DFT results

compound  case  functional  remark  result
amorphous SiO2 with 4.1 OH per nm²  band of the rock of SiH2 bonded to I and O (mixed with the skeletal bend at SiH2 bonded to I and O; twist of SiH2 bonded to I and O; one mode per cell) at the reacting site after the step O-H* + SiH2I2 → O-SiH2I* + HI, 1.5 nm² cell  DFT (PBEsol)  not checked against measurements; one small patch, and a learned potential made the glass; the product may have lower forms; rough, from few k-points  IIR per cell (in-plane, x + y) 9.0 km/mol
otherwise H-covered Si(110)  band of the bend of SiH bonded to three Si (mixed with the bend of SiH bonded to Ge and two Si; 2 modes per cell) at the reacting site after the step SiH2Cl2(g) → SiHCl2* + H* (at two bonded surface atoms (bare Ge and bare Ge)), 1.3 nm² cell  rev-vdW-DF2  not checked against measurements; the product may have lower forms  out-of-plane IR intensity per cell 0.4 km/mol